Calculated properties

Ca4Ag2ZnGa in #166; HSEsol; computed band gap: 0.00 eV
Zr5RhZn4 in #123, (110) facet, 4.7 Å thick film; DFT-HSE06; computed band gap: 0.00 eV
CsAuF6 in R-3, (11-20) surface, 11.9 Å film; HISS; computed band gap: 5.47 eV
Pd2Ag7 in #162, (10-10) facet, 4.3 Å thick film; DFT-PBEsol; computed band gap: 0.00 eV
ordered Cs1.5K0.5AgAs in #6; DFT-PBEsol; computed band gap: 0.97 eV
Ti2CoNi in #38; DFT-HSE06; computed band gap: 0.00 eV
NbFeGe in #62, (010) facet, 5.7 Å thick film; r2SCAN+rVV10; computed band gap: 0.00 eV
Tl2HgSiTe4 in #121, (001) facet, 10.5 Å thick film; DFT-HSE06; computed band gap: 0.00 eV
Ra2LaOsO6 in #225; DFT-HSE06 (remark: not the ground state); computed band gap: 1.86 eV
La3Ga6SiGe5 in R3; r2SCAN+D3(BJ)+SOC; computed band gap: 0.00 eV
PtTeSe3S in #1; B1WC; computed band gap: 0.76 eV
Pt3CuAl2 in #123; HSE12s+SOC; computed band gap: 0.00 eV
Rh3Co3Ru2 in P2/m; PBEsol+DMFT; computed band gap: 0.00 eV
Si7C in #121, (100) facet, 5.2 Å thick film; DFT-PBEsol; computed band gap: 0.00 eV
Cd3SSeTe in #44; HSE06@PBE; computed band gap: 1.22 eV
NiAgIn2 in #44, (010) facet, 10.8 Å thick film; DFT-HSE06; computed band gap: 0.00 eV